Simulation summary

the Ca-Sc-Mg compound Ca<sub>3</sub>ScMg<sub>4</sub> (space group P4/mmm, No. 123) was studied in r²SCAN, where its NN Sc–Mg separation equals 3.16 angstrom and its NN Ca–Mg separation equals 3.42 angstrom.

KBSe<sub>2</sub> (space group R-3c, No. 167) was studied in r2SCAN+rVV10, where its NN B–Se separation equals 1.91 angstrom and its NN K–Se separation equals 3.32 angstrom.

Within r²SCAN, Ra3OsO6 (space group I4/m) is found to have a NN Os–O separation of 1.91 angstrom and a NN Ra–O separation of 2.62 angstrom.

Rb<sub>2</sub>CdCl<sub>2</sub>F<sub>2</sub> (space group I4/mmm, No. 139) was studied in r2SCAN+rVV10, where its NN Cd–F separation equals 2.28 angstrom, its NN Cd–Cl separation equals 2.55 angstrom and its NN Rb–F separation equals 3.01 angstrom.

KRhF4 (space group P21/c) was studied in r²SCAN, where its NN Rh–F separation equals 1.96 angstrom and its NN K–F separation equals 2.58 angstrom.

the Ho-Au compound HoAu<sub>3</sub> (space group Pmmn, No. 59) was studied in r²SCAN, where its d<sub>NN</sub>(Au–Au) equals 2.93 angstrom and its NN Ho–Au separation equals 2.97 angstrom.

the Y-Al-Sn compound Y<sub>3</sub>Al<sub>2</sub>Sn<sub>2</sub> (space group Immm, No. 71) was studied in r²SCAN, where its d<sub>NN</sub>(Al–Al) equals 2.47 angstrom, its NN Al–Sn separation equals 2.68 angstrom, its NN Y–Sn separation equals 3.12 angstrom and its NN Y–Al separation equals 3.17 angstrom.

Within r2SCAN+rVV10, the strontium silver protactinium sulfide SrAgPaS<sub>4</sub> (space group Imma, No. 74) is found to have a NN Pa–S separation of 2.56 angstrom, a NN Ag–S separation of 2.67 angstrom and a NN Sr–S separation of 2.85 angstrom.

Within r²SCAN, the nickel gallium germanide Ni<sub>2</sub>GaGe<sub>3</sub> (space group C222<sub>1</sub>, No. 20) is found to have a NN Ni–Ge separation of 2.46 angstrom and a NN Ni–Ga separation of 2.47 angstrom.

Within r2SCAN+rVV10, the sodium thallium bromide NaTl<sub>2</sub>Br<sub>3</sub> (space group Immm, No. 71) is found to have a NN Na–Br separation of 2.94 angstrom and a NN Tl–Br separation of 3.23 angstrom.

the lithium barium iridium fluoride LiBaIrF<sub>6</sub> (space group P312, No. 149) was studied in r²SCAN, where its NN Ir–F separation equals 2.02 angstrom, its NN Li–F separation equals 2.06 angstrom and its NN Ba–F separation equals 2.59 angstrom.

Within r2SCAN+rVV10, NpSbTe (space group P4/nmm, No. 129) is found to have a d<sub>NN</sub>(Sb–Sb) of 3.06 angstrom and a NN Np–Te separation of 3.19 angstrom.

Sc3Mg3IrGe2 (space group P-62m) was studied in r²SCAN, where its NN Mg–Ir separation equals 2.66 angstrom, its NN Mg–Ge separation equals 2.69 angstrom and its NN Sc–Ir separation equals 2.84 angstrom.

Within r²SCAN, rubidium zirconate (space group Cmcm, No. 63) is found to have a NN Zr–O separation of 1.91 angstrom and a NN Rb–O separation of 2.81 angstrom.

Li<sub>2</sub>PoS<sub>3</sub> (space group P2<sub>1</sub>/c, No. 14) was studied in r²SCAN, where its NN Po–S separation equals 2.46 angstrom and its NN Li–S separation equals 2.52 angstrom.

Ag<sub>3</sub>CmS<sub>3</sub> (space group R-3, No. 148) was studied in r²SCAN, where its NN Ag–S separation equals 2.61 angstrom and its shortest Cm–S bond length equals 2.81 angstrom.

Within r²SCAN, the Sr-Ir-In compound Sr<sub>2</sub>IrIn<sub>6</sub> (space group P-3m1, No. 164) is found to have a NN Ir–In separation of 2.72 angstrom and a NN Sr–In separation of 3.40 angstrom.

Within r2SCAN+U, Ce<sub>2</sub>HCl<sub>3</sub> (space group C2/m, No. 12) is found to have a NN Ce–H separation of 2.38 angstrom and a NN Ce–Cl separation of 2.86 angstrom.

Within r2SCAN+rVV10, CsHgAl₂I₈ (space group P3̄, #147) is found to have a NN Al–I separation of 2.54 angstrom, a NN Hg–I separation of 3.24 angstrom and a NN Cs–I separation of 4.25 angstrom.

the Nb-Ga-Al compound Nb<sub>2</sub>Ga<sub>3</sub>Al<sub>3</sub> (space group P-4m2, No. 115) was studied in r²SCAN, where its NN Ga–Al separation equals 2.69 angstrom, its d<sub>NN</sub>(Ga–Ga) equals 2.69 angstrom and its NN Nb–Al separation equals 2.69 angstrom.

C<sub>6</sub>H<sub>8</sub>N<sub>2</sub>OS (space group P2<sub>1</sub>/c, No. 14) was studied in r2SCAN+rVV10, where its NN H–N separation equals 1.02 angstrom, its NN C–H separation equals 1.08 angstrom, its NN C–O separation equals 1.21 angstrom, its NN C–N separation equals 1.34 angstrom and its NN C–S separation equals 1.67 angstrom.

Within r²SCAN, the Sc-Cu-Zn compound Sc<sub>3</sub>Cu<sub>3</sub>Zn<sub>8</sub> (space group Immm, No. 71) is found to have a NN Cu–Zn separation of 2.40 angstrom, a d<sub>NN</sub>(Zn–Zn) of 2.42 angstrom, a NN Sc–Cu separation of 2.86 angstrom and a NN Sc–Zn separation of 2.91 angstrom.

Within r2SCAN+rVV10, C<sub>7</sub>H<sub>14</sub>ClN<sub>10</sub>NdO<sub>6</sub> (space group P-1, No. 2) is found to have a NN O–H separation of 0.98 angstrom, a NN N–H separation of 1.01 angstrom, a NN C–H separation of 1.09 angstrom, a NN C–O separation of 1.25 angstrom, a d<sub>NN</sub>(N–N) of 1.28 angstrom and a NN C–N separation of 1.33 angstrom.

the V-Cr-Mn compound V<sub>6</sub>Cr<sub>3</sub>Mn (space group P2<sub>1</sub>/m, No. 11) was studied in r²SCAN, where its NN V–Mn separation equals 2.49 angstrom, its NN V–Cr separation equals 2.50 angstrom and its d<sub>NN</sub>(V–V) equals 2.52 angstrom.

Within r2SCAN+rVV10, SeAtCl (space group P1, No. 1) is found to have a NN Se–Cl separation of 2.20 angstrom, a d<sub>NN</sub>(Se–Se) of 2.39 angstrom, a NN Se–At separation of 2.70 angstrom and a NN At–Cl separation of 2.83 angstrom.

Within r²SCAN, the magnesium lead silicide Mg<sub>4</sub>PbSi (space group P4/mmm, No. 123) is found to have a NN Mg–Si separation of 2.80 angstrom and a NN Mg–Pb separation of 2.90 angstrom.

BaAuZn2Al (space group Imm2) was studied in r²SCAN, where its d<sub>NN</sub>(Zn–Zn) equals 2.59 angstrom, its NN Au–Al separation equals 2.62 angstrom and its NN Ba–Zn separation equals 3.48 angstrom.

Within r²SCAN, BaPdAgGe2 (space group I-4m2) is found to have a d<sub>NN</sub>(Ge–Ge) of 2.60 angstrom, a NN Ag–Ge separation of 2.64 angstrom, a NN Pd–Ge separation of 2.64 angstrom and a NN Ba–Pd separation of 3.47 angstrom.

the chromium cobalt silicide CrCoSi (space group Pnma, No. 62) was studied in r²SCAN, where its NN Co–Si separation equals 2.24 angstrom and its NN Cr–Si separation equals 2.53 angstrom.

Within r²SCAN, the yttrium copper zinc silicide YCuZnSi<sub>2</sub> (space group I-4m2, No. 119) is found to have a d<sub>NN</sub>(Si–Si) of 2.32 angstrom, a NN Cu–Si separation of 2.43 angstrom, a NN Zn–Si separation of 2.43 angstrom and a NN Y–Si separation of 3.07 angstrom.

Within r2SCAN+U, FeAu2F8 (space group P21/c) is found to have a NN Au–F separation of 1.94 angstrom and a NN Fe–F separation of 1.95 angstrom.

Within r2SCAN+U, Tl<sub>2</sub>Ba<sub>3</sub>SrCu<sub>2</sub>HgO<sub>10</sub> (space group I4mm, No. 107) is found to have a NN Cu–O separation of 1.93 angstrom, a NN Hg–O separation of 1.97 angstrom, a NN Tl–O separation of 1.99 angstrom, a NN Sr–O separation of 2.56 angstrom and a NN Ba–O separation of 2.70 angstrom.